With r²SCAN molecular dynamics, we obtain for one impact of a neutral 50 eV Ar atom on Mo(110), with half a layer of O in threefold hollows (2×1) (incident along the normal, aimed at a point 0.1 Å from the middle of the widest gap between the top atoms, on a line that passes 1.57 Å from Mo 0.1 Å below the top and 1.60 Å from Mo 0.1 Å below the top, slab at 0 K) (remark: not checked against measurements; one trajectory, not a mean) a kinetic energy of the reflected Ar of 7.25 eV, a share of its energy that the reflected Ar keeps of 14.5 %, an exit angle of the reflected Ar (from the normal) of 7 degrees and a scattering angle of the reflected Ar (from its incident direction) of 173 degrees.